Simulation summary

When the nearest metal to an H on metal at interstitial H (charge -1) in amorphous In-Ga-Zn-O (In:Ga:Zn = 3:2:1) is calculated with HSE06 on r2SCAN geometries (remark: such values missed their lab check, which had only other elements; a learned potential made the glass; some sites aren't minima in HSE06; some sites include a lasting rearrangement of the glass; most sites probably have a lower form), the size of the quadrupole coupling C_Q of ¹¹⁵In (mean over 16 sites where that is In) is 292 MHz, the size of the quadrupole coupling C_Q of ¹¹⁵In (lowest of 16 sites where that is In) is 181 MHz, the size of the quadrupole coupling C_Q of ¹¹⁵In (highest of 16 sites where that is In) is 496 MHz, the scatter (1σ) of the size of the quadrupole coupling C_Q of ¹¹⁵In (over 16 sites where that is In) is 103 MHz, the size of the quadrupole coupling C_Q of ¹¹⁵In (mean over the 5 sites where it's bonded to 4 O and 1 H) is 326 MHz and the size of the quadrupole coupling C_Q of ¹¹⁵In (mean over the 10 sites where it's bonded to 5 O and 1 H) is 286 MHz.